First-principles data

formula  space group  system  theory  cubic anharmonicity of the forces at classical thermal amplitudes as a percentage of the harmonic term  percentage share of four-phonon interactions in the scattering of heat-conducting phonons
monoclinic Nb6C5  C2/m  at 300 K  r2SCAN  11  13